Calculated properties

According to DFT (r2SCAN), LuNbO3 in Amm2, No. 38 has a calculated Kane energy of the transition across the least direct gap of 1.16 eV.

At the r²SCAN+U level, CaLaTiWO6 in Pc, No. 7 shows a calculated Kane energy of the transition across the least direct gap of 0.00 eV, a calculated height of the onset of absorption above the band gap of 0.32 eV, a birefringence at 589 nm of 1.484 and a refractive index at 589 nm of 2.92.

According to DFT (r2SCAN), TlLaMo2O8 in I-4, No. 82 has a calculated Kane energy of the transition across the least direct gap of 0.16 eV.

At the DFT (r2SCAN) level, Sr2PdO3 in Immm, No. 71 shows a calculated Kane energy of the transition across the least direct gap of 0.00 eV.

At the DFT (r2SCAN) level, Rb3MgTiBr9 in P63, No. 173 shows a calculated Kane energy of the transition across the least direct gap of 0.00 eV.

At the DFT (r2SCAN) level, Zr8O15 in P1, No. 1 shows a calculated Kane energy of the transition across the least direct gap of 0.03 eV.

According to r²SCAN+rVV10, Ga2SnSe3 in P63mc, No. 186 has a calculated Kane energy of the transition across the least direct gap of 2.44 eV.

At the DFT (r2SCAN) level, IrTa3O9 in P6322, No. 182 (gap: HSE06, wavelength: 589, thickness: 500) shows a calculated Kane energy of the transition across the least direct gap of 0.08 eV.